Simulation summary

| crystal | symmetry | system | method | remark | result |
|---|---|---|---|---|---|
| H interstitial at the Σ3 (111)[1-10] symmetric tilt grain boundary in CsCl-type RuAl | - | solute coverage of one atom per 0.62 nm² | DFT (PBEsol) | not checked against measurements; the fracture surfaces are metastable | Δ(2γ_int) per solute atom in the Rice-Wang model, solute at its most stable site on either fracture surface (negative = embrittling) -1.11 eV |
| silicon (Si) | - | defect pair of H at an interstitial site and Fe at an interstitial site (H<sub>i</sub>–Fe<sub>i</sub>), charge +2, spin 3/2, about Cs symmetry, nucleus: H with 2 Si at 1.59 to 1.60 Å, part of the defect, 3.39 Å from the atom with the most spin | r2SCAN on HSE06 geometries | - | ¹H Fermi contact coupling 0.44 MHz; ¹H anisotropic hyperfine constant b (A∥ = a + 2b) 1.48 MHz; spin density integrated over the atom's Voronoi cell 0.002 electrons |
| gas-phase dissociation AlCl2(OMe)⁻ → AlCl(OMe)⁻ + Cl | - | - | ωB97M-V//ωB97X-D3(BJ) | not checked against measurements | energy change on dissociation at 0 K 3.85 eV |
| gas-phase insertion Si(CH3)3(N(CH3)2) + SiF2 → CH3N(CH3)Si(CH3)2SiF2CH3 | - | - | transition-state theory with Eckart tunneling on PBE0-D3(BJ)//ωB97X-D3(BJ) | the same calculation in ωB97M-V missed its lab check on rates; may be far slower at low pressure | log10 of the high-pressure-limit rate constant (cm³ molecule⁻¹ s⁻¹) at 100 °C -29.9; log10 of the high-pressure-limit rate constant (cm³ molecule⁻¹ s⁻¹) at 200 °C -27.0; log10 of the high-pressure-limit rate constant (cm³ molecule⁻¹ s⁻¹) at 300 °C -25.0; log10 of the high-pressure-limit rate constant (cm³ molecule⁻¹ s⁻¹) at 400 °C -23.7 |
| a-InGaZnO<sub>4</sub> at a low density of 5.24 g/cm³ | - | O atom (neighbours Zn at 1.86 Å (which has 4 O), Zn at 1.95 Å (4 O), In at 2.05 Å (5 O); 2.39 Å from the defect) at interstitial H (charge 0; as H on metal; nearest metals Zn at 1.8 Å, Ga at 3.1 Å, Zn at 3.2 Å, In at 3.2 Å and In at 3.3 Å) | LAK on r2SCAN geometries | a learned potential made the glass; this form is never the stable one in HSE06 | one-third of the trace of the ¹⁷O hyperfine tensor -61.0 MHz; principal ¹⁷O HFCC (smallest in magnitude) -34.0 MHz; principal value of A(¹⁷O) with the second-largest magnitude -35.0 MHz; largest-magnitude principal value of the ¹⁷O hyperfine tensor -113 MHz |
| CN-covered Mo/Si-terminated tetragonal MoSi<sub>2</sub>(110) | - | 1.25 nm² surface supercell | r2SCAN+rVV10//rev-vdW-DF2 | not checked against measurements; at best metastable in rev-vdW-DF2 | E<sub>f</sub>/adsorbate (mean) at 8.0 per nm², gas references CH<sub>4</sub>, NH<sub>3</sub> and H<sub>2</sub> 3.06 eV |
| F on O's site in amorphous In-Ga-Zn oxide (In:Ga:Zn = 1:1:4) | - | at an O site originally bonded to Zn at 1.94 Å, Zn at 1.99 Å, Zn at 2.01 Å, Zn at 2.02 Å, Fermi level at the conduction band minimum, against ½F2 and ½O2 | DD-PBE0 | a learned potential made the glass; not checked against measurements; one site in one model; may include the glass's own relaxation | formation energy of the defect in the +1 charge state -0.45 eV; formation energy of the defect in the -1 charge state 0.39 eV |
| adlayer of Cp on Mo(111) | - | 1.2 nm² surface supercell | rev-vdW-DF2 | not checked against measurements | average formation energy per adsorbate at a coverage of 0.8 nm⁻², relative to gas-phase CH<sub>4</sub> and H<sub>2</sub> 3.61 eV; average formation energy per adsorbate at a coverage of 1.7 nm⁻², relative to gas-phase CH<sub>4</sub> and H<sub>2</sub> 3.80 eV; average formation energy per adsorbate at a coverage of 2.5 nm⁻², relative to gas-phase CH<sub>4</sub> and H<sub>2</sub> 3.90 eV; average formation energy per adsorbate at a coverage of 3.3 nm⁻², relative to gas-phase CH<sub>4</sub> and H<sub>2</sub> 4.04 eV; average formation energy per adsorbate at a coverage of 4.2 nm⁻², relative to gas-phase CH<sub>4</sub> and H<sub>2</sub> 4.49 eV |
| amorphous Si<sub>3</sub>N<sub>4</sub> with surface densities of 4.3 NH<sub>2</sub> and 4.3 NH per nm² | - | reaction [C4H10N]H* + Hf(NMe2)4 → [C4H10N]Hf(NMe2)3* + HNMe2 (Hf(NMe2)4 = tetrakis(dimethylamido)hafnium) at a full inhibitor layer of butylamine (bound by BuNH2 → C4H11N*; 1.7 per nm²), less one molecule per cell,, 1.16 nm² surface unit cell | r2SCAN+rVV10 | one patch of a glass that a learned potential made; the slab has a lower form | TS H···N distance, shorter reacting contact 1.30 Å; longer of the two H-N distances involved in the reaction at the transition state 1.32 Å; TS Hf···N distance, shorter reacting contact 2.18 Å; longer of the two Hf-N distances involved in the reaction at the transition state 3.75 Å |
| amorphous In-Ga-Zn-O (In:Ga:Zn = 1:3:2) | - | O atom (bonded to 2 Ga and 1 Zn; 3.83 Å from the defect) at an O vacancy holding one H (charge -1; as H on metal; the missing O was bonded to 1 Ga and 3 Zn; nearest metals Ga at 1.6 Å, Zn at 1.6 Å, Ga at 2.0 Å, Ga at 3.2 Å and Ga at 3.3 Å) | HSE06 on r2SCAN geometries | such values missed their lab check; a learned potential made the glass; it may ionize in a larger cell; metals trap two of the electrons, and in HSE06 such forms are almost never as stable as charge +1 | ¹⁷O NMR quadrupolar coupling parameter C_Q 5.05 MHz |
| Ge(001)-2x1:Cl | - | neutral C atom on Ge's site, surface cell area 1.28 nm² | HSE06-D3(BJ)//r2SCAN+rVV10 | r2SCAN+rVV10 missed its lab check | E(layer 6) − E(layer 9) -0.03 eV |
| β-gallium(III) oxide | C2/m | Y-for-Ga substitution (Y<sub>Ga</sub>), Wyckoff position 4i, 6-fold coordinated by O, average bond length 2.00 Å | r2SCAN with HSE06 band edges | - | sole stable charge state 0.00 e |
| the gas-phase reaction Ti(NMe2)3(OEt) → Ti(NMe2)3 + OEt | - | - | r2SCAN-D4//PBE0-D3(BJ) | not checked against measurements | bond-breaking enthalpy at 298 K 433.4 kJ mol⁻¹ |
| product complex (PC) for the ligand exchange GeCl<sub>4</sub>(g) + Al(CH<sub>3</sub>)<sub>3</sub>(g) → GeCl<sub>3</sub>CH<sub>3</sub>(g) + Al(CH<sub>3</sub>)<sub>2</sub>Cl(g) | - | calculated as a singlet | r2SCAN-D4//ωB97X-D3(BJ) | not checked against measurements | enthalpy minus the summed enthalpies of the isolated reactants, all at 298 K -159.0 kJ mol⁻¹ |
| iridium (Ir) | - | Re–vacancy pair (V<sub>Ir</sub>–Re<sub>Ir</sub>), ground-state configuration along the migration path | DFT (r2SCAN) | a rival form or path lies close; the same calculation in PBEsol missed its lab check | one third of the trace of the isotropic elastic dipole tensor, Tr(P)/3 (positive if the defect expands the lattice) -12.1 eV |
| hydrogenated amorphous silicon carbide (SiC:H) with 42% H (modelled as Si40C44H60) | - | reaction Si-C + H2 → Si-H + H-C of one molecule with one Si-C bond, at one 1.89 Å bond picked as typical, with the attacked Si bonded to 4 C, and the leaving C to 2 H and 2 Si at angles of 105°, 107° and 115° to the bond | PBE0-D3(BJ) on r2SCAN+rVV10 geometries | the glass is a bond-switching model | calculated band gap at Γ of the host cell before the molecule is added 4.32 eV; calculated supercell band gap at Γ with the unreacted molecule nearby 4.32 eV; calculated HOMO–LUMO gap of the product cell at Γ 4.32 eV |
| gaseous TeCl(SMe)⁺ | - | doublet, cation of: chloro(methanethiolato)tellurium | ωB97X-D3(BJ) | - | Te–Cl interatomic distance 2.256 Å; Te–S interatomic distance 2.305 Å; Cl–Te–S angle 101 degrees |
| gaseous ZnMe(dmp) | - | dmp: 3-dimethylaminopropyl | PBE0-D3(BJ) | - | dipole moment 2.69 D; E<sub>HOMO</sub> -6.25 eV; calculated E<sub>gap</sub> (HOMO-LUMO) 5.94 eV; zero-point correction 531.9 kJ mol⁻¹; S°_298 438 J/(mol K); harmonic wavenumber of the strongest infrared band 2985 cm-1 |
| O segregant at the coincidence interface between Ir(111) and β-Si<sub>3</sub>N<sub>4</sub>(0001) | - | 1.60 nm² of interface per solute atom, surface cell ratio 25:3, relative rotation 30°, residual Si<sub>3</sub>N<sub>4</sub> strain 3.2% / 3.2% | RPBE | the same calculation in r2SCAN missed its lab check; an idealized interface, with no sites tried inside the Si3N4 | Rice-Wang ΔW<sub>sep</sub> per solute, solute retained on the cleaved Ir surface (< 0 embrittling) -0.10 eV |
| titanium disilicide (TiSi<sub>2</sub>) | Fddd | free-standing (001) slab, 2.98 nm thick,, 14-atomic-layer slab, current in the [100] direction at 300 K, axes chosen so that a < b < c | PBEsol on rescaled r2SCAN geometries | not checked against measurements | width-normalized ballistic conductance 21.0 G₀/nm; conductance per unit cross-section in the ballistic limit 0.547 ×10¹⁵ S/m²; area-normalized ballistic conductance relative to bulk 0.813; σ/σ<sub>bulk</sub> in the constant relaxation time approximation with τ = τ<sub>bulk</sub> 0.653 |
| Ge adsorbed on free-standing single-layer 2H-WSe<sub>2</sub> | - | - | rev-vdW-DF2 | not checked against measurements | formation energy when neutral (from diamond-structure Ge) 2.74 eV |
| clean Si0.75Ge0.25(001)-2×1 | - | band of the wag of SiH2 bonded to Si (mixed with the wag of H bonded to two Si; one mode per cell) at the reacting site after the step Si2H6(g) → Si2H5* + H* (at the two atoms of one dimer (bare Si and bare Si)), 2.4 nm² supercell | r2SCAN+rVV10 | the product may have lower forms | ω<sub>harm</sub> 805 cm-1; harmonic wavenumber with deuterium substituted for hydrogen 593 cm-1 |
| gas-phase ligand exchange Pt(CH3)3Cp + AlH3 → PtH(CH3)2Cp + AlH2(CH3) | - | - | ωB97M-V//ωB97X-D3(BJ) | not checked against measurements | enthalpy of reaction at 298 K -60.1 kJ mol⁻¹; reaction Gibbs energy Δ<sub>r</sub>G at 100 °C and 1 bar -68.2 kJ mol⁻¹; reaction Gibbs energy Δ<sub>r</sub>G at 200 °C and 1 bar -70.4 kJ mol⁻¹; reaction Gibbs energy Δ<sub>r</sub>G at 300 °C and 1 bar -72.6 kJ mol⁻¹; reaction Gibbs energy Δ<sub>r</sub>G at 400 °C and 1 bar -74.9 kJ mol⁻¹ |
| HfO<sub>2</sub>:Ca (Pca2₁, 3.12% cation-site substitution, 1.56% of O sites vacant for charge balance) | - | (001) film, in-plane biaxial strain +1%, a single quasi-random Hf<sub>31</sub>CaO<sub>63</sub> configuration | r2SCAN+rVV10 | not checked against measurements | mean static dielectric constant at fixed strain 21.9; κ along the surface normal of the film (static, fixed strain) 22.6; direction-averaged optical permittivity 4.67; static relative permittivity ε<sub>r</sub> along the long axis a at constant strain 19.4; κ along b (static, fixed strain) 23.6; static dielectric constant along the polar c axis at fixed strain 22.6 |